Simulation summary

formula; symmetry; case; functional; result
Bi2SnHf6; P-62m, #189; P-62m site ordering, fraction of unlike pairs = 50%; r2SCAN meta-GGA; electronic density of states near the Fermi level (within about 0.4 eV) 0.524 states/eV per atom
Sn2AuAgPd4; P4/nmm, #129; -; TASK; electronic density of states near the Fermi level (within about 0.4 eV) 0.360 states/eV per atom
HfMn2Ga5; I4/mmm; spins ferromagnetic; vdW-DF-cx; "electronic density of states near the Fermi level (within about 0.4 eV) 0.435 states/eV per atom; spin polarisation near the Fermi level -9.52 %; largest on-site spin moment 2.551 Bohr magnetons"
Cu3SnO4; Amm2, #38; -; BEEF-vdW; electronic density of states near the Fermi level (within about 0.4 eV) 0.571 states/eV per atom